Within r2SCAN meta-GGA, a (31-1) slab of Co5Fe2 in C2/m is found to have a workfunction of 4.85 eV.